DFT results

compound  system  theory  remark  thermodynamic threshold (T = 0 K) [eV]
the gas-phase dissociative ionization e⁻ + Mo(CO)4(SMe2) → Mo(CO)3(SMe2)⁺ + CO + 2 e⁻  -  ωB97M-V//ωB97X-D3(BJ)  not checked against measurements; far from the other functionals  8.41
gas-phase dissociative ionization e⁻ + TaCl(OEt) → Ta(OEt)⁺ + Cl + 2 e⁻  -  r²SCAN-D4//ωB97X-D3(BJ)  not checked against measurements; a ground state's spin is unsure  11.83
the gas-phase dissociative ionization e⁻ + GeHI → GeH + I⁺ + 2 e⁻  -  ωB97M-V//ωB97X-D3(BJ)  not checked against measurements  13.02
gas-phase dissociative ionization e⁻ + Si(tBu)Cl3 → SiCl3⁺ + tBu + 2 e⁻  -  B2GP-PLYP-D3(BJ)//ωB97X-D3(BJ)  not checked against measurements  11.47
dissociative electron attachment to gas-phase WOF yielding F⁻ and WO  -  B2GP-PLYP-D3(BJ)//ωB97X-D3(BJ)  not checked against measurements; a ground state's spin is unsure  2.44
ion-pair production in the gas phase (e + Ni(CO)2(NH3) → NH3⁺ + Ni(CO)2⁻ + e)  -  CCSD(T)//ωB97X-D3(BJ)  not checked against measurements; spin-contaminated  10.83
gas-phase dissociative ionization e⁻ + CH2=NH → H2CN⁺ (rearranged) + H + 2 e⁻  parent molecule: methanimine  B2GP-PLYP-D3(BJ)//ωB97X-D3(BJ)  this method's mean absolute error is over its lab check's limit  10.98
dissociative electron attachment to gas-phase InCl3(CO) yielding Cl⁻ and InCl2(CO)  -  CCSD(T)//ωB97X-D3(BJ)  not checked against measurements  0.32
dissociative electron attachment to gas-phase WO2I2 yielding I⁻ and WO2I  -  r²SCAN-D4//ωB97X-D3(BJ)  not checked against measurements  0.33
gas-phase dissociative ionization e⁻ + AlMe2(OH) → AlMe2 + OH⁺ + 2 e⁻  -  PBE0-D3(BJ)//ωB97X-D3(BJ)  not checked against measurements  18.32
ionizing electron–Rh(CO)3(NO) collision in the gas phase that yields the Rh(CO)2(NO) cation, a neutral CO fragment and 2 free electrons  -  ωB97M-V//ωB97X-D3(BJ)  not checked against measurements; far from the other functionals; the double hybrid and the other functionals disagree  8.71
gas-phase dissociative ionization e⁻ + MgCp(SH) → MgCp + SH⁺ + 2 e⁻  -  ωB97M-V//ωB97X-D3(BJ)  not checked against measurements  14.12
gas-phase dissociative ionization e⁻ + Cu(acac)(C2H4) → Cu(C2H4)⁺ + acac + 2 e⁻  acac: acetylacetonato  B2GP-PLYP-D3(BJ)//ωB97X-D3(BJ)  not checked against measurements  10.89
the gas-phase dissociative ionization e⁻ + Sb(SH) → Sb⁺ + SH + 2 e⁻  -  ωB97M-V//ωB97X-D3(BJ)  not checked against measurements; an atom's spin-orbit lowering may be too small  10.97
gas-phase ion-pair formation e⁻ + Mo(NtBu)2F2 → Mo(NtBu)F2⁻ + NtBu⁺ (rearranged) + e⁻  -  B2GP-PLYP-D3(BJ)//ωB97X-D3(BJ)  not checked against measurements  9.89
e + VOF → O + VF+ + 2e (dissociative ionization, gas phase)  -  r²SCAN-D4//ωB97X-D3(BJ)  not checked against measurements  14.06